Simulation summary

[ωB97M-V//ωB97X-D3(BJ)] gas-phase dissociation Ge(hmds)⁻ → Ge⁻ + hmds, hmds: bis(trimethylsilyl)amido (remark: not checked against measurements): dissociation energy at 0 K = 3.37 eV
[PBEsol on rescaled r2SCAN geometries] aluminium (Al) [Fm-3m], unsupported nanowire of diameter 0.95 nm with its axis along [111], made, 31 atoms per unit cell, T = 300 K, transport along the wire axis (remark: not checked against measurements): ballistic conductance (Fermi level shifted by -0.2 eV) = 6.94 G₀, ballistic conductance (Fermi level shifted by -0.1 eV) = 7.09 G₀, ballistic conductance (Fermi level shifted by +0.1 eV) = 10.5 G₀, ballistic conductance (Fermi level shifted by +0.2 eV) = 8.40 G₀
[RPBE ΔSCF on r2SCAN+rVV10 geometries] bare (110)-oriented molybdenum surface, N atom (bonded to C and N, and to 2 Mo of the surface) of intact adsorbed benzotriazole, θ = 0.89 nm⁻² (remark: not checked against measurements): core-level N 1s binding-energy shift (relative to N bonded to N and C in gaseous benzotriazole, after adding the adsorbate-free surface's work function) = -1.18 eV
[r2SCAN] a-InGaO (In:Ga = 1:2), Ga atom (neighbours O at 1.87, 1.88 and 1.92 Å; H at 1.54 Å; nearest metal In at 2.93 Å; 1.54 Å from the defect) at an O vacancy holding two H (charge 0; as two H on metals; the missing O was bonded to 1 In and 2 Ga; nearest metals Ga at 1.9 Å, In at 2.4 Å, In at 3.1 Å, Ga at 3.3 Å and Ga at 3.4 Å) (remark: such values missed their lab check; a learned potential made the glass; includes a lasting rearrangement of the glass): quadrupole coupling C_Q of ⁷¹Ga = -33.4 MHz, field-gradient asymmetry η = 0.47
[HSE06 ΔSCF on r2SCAN+rVV10 geometries] α-cristobalite SiO2(101) with 4.9 single silanols per nm², Cl atom (in Cl3Zr; bonded to Zr; accepting an H bond from O; one of 3 alike) of the adsorbed product of the step O-SiMe3* + ZrCl4 → O-ZrCl3* + SiMe3Cl (earlier: SiMe3(NMe2) binds at O-H and loses NMe2 as HNMe2), coverage 0.61 per nm² (remark: not checked against measurements; the product may have lower forms): core-level Cl 2p3/2 binding-energy shift (relative to Cl bonded to Zr in gaseous ZrCl4) = -1.24 eV
[RPBE//r2SCAN+rVV10] (110) face of tungsten with a half monolayer of atomic oxygen adsorbed in threefold hollow positions (2×1 periodicity), tetrakis(dimethylamido)hafnium adsorbed, 1.13 nm² supercell (remark: not checked against measurements; the adsorbed molecule has a nearly broken bond): molecular adsorption energy (negative if bound) = 0.96 eV
[rev-vdW-DF2] reaction cyclo[CH2CH2CH2CH2CH2]* → cyclo[CH2CH2CH2CH2CH]* + H* on Si-terminated C49-TiSi2(021) (axes a < c < b): C-H distance in the transition state (breaking bond) = 1.63 Å, magnitude of the transition state's imaginary frequency (rigid slab) = 1077 cm-1, net Bader charge on the adsorbate in the transition state = -0.43 e, zero-point correction to the forward barrier = -0.17 eV
[DD-r2SCAN] InGaZnO4 [P2/m], N on O's site next to a vacancy of O, with its cations ordered, in its lowest form at each charge (remark: the pair may not be bound; its two charges lie on unlike sites or axes; not checked against measurements): transition level above valence band (+2/+1) = 1.63 eV, pressure coefficient of the transition level's height above the valence band (+2/+1) = -21 meV/GPa, pressure coefficient of the transition level's depth below the conduction band (+2/+1) = 44 meV/GPa
[r2SCAN] B-diniobium pentoxide, Cu interstitial (Cu_i) (remark: the spin is unsure; a lower state may be missing): unpaired electrons (charge +5) = 0.0, unpaired electrons (charge +4) = 1, unpaired electrons (charge +3) = 2, unpaired electrons (charge +2) = 1, unpaired electrons (charge +1) = 0.0, local moment on the Cu atom (charge +4, in its PAW sphere) = 0.40 μB
[transition-state theory on optB88-vdW//r2SCAN+rVV10] amorphous Al2O3 film surface with an areal OH density of 7.2/nm², reaction Mo(NMe2)4 → Mo(NMe2)3* + NMe2* (with one of the surface's OH pulled off it and onto the Mo in the product's settled form, so that the unit has no bond to the surface; Mo(NMe2)4 = tetrakis(dimethylamido)molybdenum), cell footprint 1.11 nm², gas pressure set to 10 Pa (remark: r2SCAN+rVV10 missed its lab check on sticking probabilities; a higher saddle may lie on the way; a lower, reacted state exists; a structure isn't fully relaxed; crowded by its periodic images; one patch of a glass that a learned potential made; other bonds change too; the slab has a lower form; with estimated vibrations): log10 of the rate constant of the reaction from the adsorbed state in s⁻¹ (250 °C) = -0.4
[r2SCAN on HSE06 geometries] zircon (ZrSiO4), vacant Si site (Va_Si), charge -3, spin 1/2, about Cs symmetry, nucleus: Zr with 8 O at 1.98 to 2.41 Å, 2.15 Å from the atom with the most spin (remark: this charge is never the stable one; the isotropic part lacks core polarization; in a test radical the isotropic part was over 25% off the all-electron value): axial ⁹¹Zr hyperfine coupling b (A∥ = a + 2b) = -1.92 MHz
[r2SCAN + a Boltzmann size-effect model] β-tungsten monoboride [Cmcm], monocrystalline with (001) top facet, current flow along [100], zero surface specularity (remark: not checked against measurements; its bulk resistivity comes from a calculation that missed its lab check): square-wire resistivity at 295 K (5 nm wide) = 37.5 μΩ cm, square-wire resistivity at 295 K (10 nm wide) = 26.9 μΩ cm, square-wire resistivity at 295 K (20 nm wide) = 21.5 μΩ cm
[LAK on r2SCAN geometries] amorphous InGaZnO_x (In/Ga/Zn molar ratio 2/1/1), O atom (bonded to 1 In, 1 Ga and 2 Zn; 3.24 Å from the defect) at an O vacancy (charge +2; the missing O was bonded to 1 In and 2 Ga; nearest metals In at 2.0 Å, Ga at 2.6 Å, Ga at 2.7 Å, Zn at 3.1 Å and Zn at 3.3 Å) (remark: such values missed their lab check; a learned potential made the glass): quadrupole coupling C_Q of ¹⁷O = 2.49 MHz
[PBE0-D4//rev-vdW-DF2] solid Sn(tBu)Cl3, P21/m phase, molecular solid, 2 formula units in each primitive cell (remark: the same calculation in rev-vdW-DF2 missed its lab check on differences between like compounds): static sublimation energy (no vibrations) = 78.7 kJ/mol, sublimation enthalpy at 298 K = 74.3 kJ/mol, D4 dispersion part of the static sublimation energy = 78.9 kJ/mol
[r2SCAN+rVV10] O2 on H-terminated diamond(100)-(2×1), one H per dimer atom, adsorbed without dissociation, 0.99/nm²: deformation energy of the surface = 0.00 eV, deformation energy of the adsorbate = 0.00 eV, interaction energy of the deformed adsorbate and surface = -0.11 eV, nonlocal dispersion term of the adsorption energy = -0.08 eV, zero-point energy change on adsorption = 0.01 eV, highest harmonic wavenumber of the adsorbate = 1611 cm-1
[ωB97M-V/C-PCM//B3LYP-D4] aqueous cleavage of the Ga-O bond of Ga(OH)2(H2O)-OSn(OH)3 (a cluster model of an oxide of In, Ga, Zn or Sn, such as IGZO or ITO) by water, +3 explicit H2O, pure H2O, hydrolysis (remark: this method missed its lab check; the metal has fewer neighbors than in many solids, so may react far more easily than its film; the metal may hold too few waters; ωB97M-V's barriers on metals are below measured ones; forms with a further bridge, which can be much lower, were left out): Gibbs energy barrier at 25 °C (largest rise from the reactants or any minimum reached first) = 28.6 kJ/mol, log10 of the Eyring rate per bond in s⁻¹ (25 °C, in pure water) = 7.8
[HISS] cubic boron monoarsenide [F-43m], Co incorporated on the B sublattice (Co_B), μ_tot(q = 0) = 2 μB, μ_tot(q = -1) = 3 μB (remark: such values missed their lab check): relaxation energy (charge 0, from the geometry of charge -1) = 0.09 eV, Huang Rhys factor (charge 0, from the geometry of charge -1) = 2.9, effective phonon energy (charge 0, along the 0/-1 configuration coordinate) = 29 meV, relaxation energy (charge -1, from the geometry of charge 0) = 0.10 eV, Huang Rhys factor (charge -1, from the geometry of charge 0) = 3.3, effective phonon energy (charge -1, along the 0/-1 configuration coordinate) = 30 meV
[ωB97M-V without VV10//ωB97X-D3(BJ)] gaseous SF2, name: sulfur difluoride (remark: not checked against measurements): mean static electronic polarizability = 3.56 Å³
[DLPNO-CCSD(T)/CBS//B3LYP-D4 plus ωB97M-V/SMD solvation] the aqueous cleavage of the Si-Ge bond of SiH2(OH)-GeH3 (a cluster model of SiGe) by water, 3 further explicit waters, in pure water, associative path (remark: this method missed its lab check; in ωB97M-V/SMD it lies below a neighboring minimum, so is no barrier from that side): Gibbs energy of the first transition state relative to the separated reactants (Si-O forms and 2 H transfers, 25 °C) = 92.8 kJ/mol, Gibbs energy of the second transition state relative to the separated reactants (Si-Ge breaks, 25 °C) = 92.2 kJ/mol
[HSE06 ΔSCF on r2SCAN geometries] a-GaZnO (Ga:Zn = 1:5), Zn atom (with a share of the trapped electrons; neighbours O at 1.96 and 2.01 Å; nearest metal Zn at 2.53 Å; 1.6 Å from the defect) at an O vacancy (charge 0; the missing O was bonded to 4 Zn; nearest metals Zn at 1.5 Å, Zn at 1.6 Å, Zn at 2.3 Å, Zn at 2.4 Å and Zn at 3.6 Å) (remark: not checked against measurements; a learned potential made the glass): core-level Zn 2p binding-energy shift (relative to its element's mean in the defect-free film) = 0.59 eV
[HSE06] t-phase ZrO2 (P42/nmc) with 3.12% Mn (cation-site basis) and 1.56% compensating O vacancies (O-site basis), σ = 0, single SQS configuration, Zr31MnO63 (remark: not checked against measurements): computed band gap (counting any defect levels) = 4.35 eV
[HSE06 ΔSCF on r2SCAN+rVV10 geometries] pristine p(2×2)-reconstructed Si(100) with buckled dimers, surface Si atom (bonded to 3 Si, and to As of the adsorbate; 0.5 Å below the adsorbate-free surface's top heavy atom) beside intact adsorbed AsH3, θ = 0.85 nm⁻² (remark: its lab check passed, but had no case like this; at best metastable, as a reacted form is lower): core-level Si 2p3/2 binding energy (from the vacuum level of the adsorbate-free surface, calibrated to one measured line) = 104.95 eV, core-level Si 2p3/2 binding-energy shift (relative to the substrate's own line) = 0.66 eV
[r2SCAN] 4H-carborundum, S incorporated on the Si sublattice (S_Si), at the k site of Si, total magnetic moment 1 μ_B for q = -1 and 0 μ_B for q = -2 (remark: one charge would lose its carrier to a band): mass-weighted displacement ΔQ between the charge states (-1/-2) = 1.66 amu^½ Å, largest displacement of an atom between the charge states (-1/-2) = 0.34 Å
[ωB97M-V//PBE0-D3(BJ)] gas-phase reaction BCl2(OtBu) → BCl2(OH) + Me2C=CH2 (remark: not checked against measurements): reaction enthalpy at 298 K = 61.4 kJ/mol, Gibbs energy of reaction at 298 K and 1 bar = 7 kJ/mol, Gibbs energy of reaction at 500 K and 1 bar = -31 kJ/mol, Gibbs energy of reaction at 700 K and 1 bar = -69 kJ/mol